Simulation summary

LAK on r2SCAN geometries run on amorphous InGaZnO4, In atom (bonded to 5 O; to 6 O without the defect; 3.43 Å from the defect) at interstitial H (charge -1; as H on metal; nearest metals In at 1.7 Å, Ga at 1.9 Å, Ga at 2.9 Å, In at 3.4 Å and In at 3.5 Å) (remark: such values missed their lab check, which had only other elements; a learned potential made the glass; usually not the lowest form at this charge) finished: quadrupole coupling constant C_Q of ¹¹⁵In = 233 MHz